Crystal; Symmetry; Case; Method; Remark; Formation energy per atom [eV per atom]; experimental value
Nb₆BiSb; Pm3̄; -; SevenNet-0 (machine-learned potential); -; -0.07; -
AgCu₂Al₃O₆; C2/m; -; DFT-PBEsol; -; -2.08; -
La₄Hf₂ZrO₁₂; R3̄; -; DFT-PBEsol; -; -3.59; -
TiRu₂IrO₈; P2/m; -; TPSS; doubtful: it includes the strain energy of another functional's geometry; -1.43; -
LaCuAl3; I4mm; -; PET-MAD-S 1.6 (machine-learned potential); -; -0.51; -
HfZrO4; P21/m; -; SevenNet-l3i5 (machine-learned potential); -; -3.40; -
In₂AlGa₃Sb₂As₄; C2; -; DFT-r2SCAN; -; -0.34; -
Li3Bi; P63/mmc; -; PET-MAD-S 1.6 (machine-learned potential); -; -0.63; Li3Bi (Fm-3m): formation enthalpy = -232.3 kJ/mol, or -0.6019 eV/atom
PdBiSb; P1̄; -; AM05; -; -0.24; -
orthorhombic NiGe; -; -; DFT-PBE; doubtful: it includes the strain energy of another functional's geometry; -0.30; -
WHfMo2Se8; Pmm2; -; DFT (LDA); doubtful: it includes the strain energy of another functional's geometry; -0.74; -
ZrSnS4; C2/m; sheet, 1 layer; rev-vdW-DF2; -; -0.97; -
BaSrO₄; Pmn2₁; -; DFT-r2SCAN; doubtful: it includes the strain energy of another functional's geometry; -2.02; -
Sn₂Ge₂SeS₇; -; two-dimensional (2D) nanosheet; LAK; doubtful: it includes the strain energy of another functional's geometry; -0.30; -
Au3CuSn4; C2/m; -; DFT-PBEsol; -; -0.18; -
In₄B₂AsP₅; Cm; -; PBE+D4; doubtful: it includes the strain energy of another functional's geometry; -0.09; -